Computed values

Task: estimate the DFT-r2SCAN result for CrFe₃Si₂ [P3̄m1, no. 164].
Answer: shear modulus 172 GPa and Young's modulus 422 GPa

Task: estimate the DFT-r2SCAN result for Na₄Pt₂O [I4/mmm, no. 139].
Answer: shear modulus 34 GPa and Young's modulus 89 GPa

Task: estimate the r²SCAN+rVV10 result for potassium pentavanadate (K₃V₅O₁₄) [P1̄, no. 2].
Answer: shear modulus 10 GPa and Young's modulus 25 GPa

Task: estimate the DFT-r2SCAN result for MgRu₂Ir₃ [Pmn2₁, no. 31].
Answer: shear modulus 142 GPa and Young's modulus 365 GPa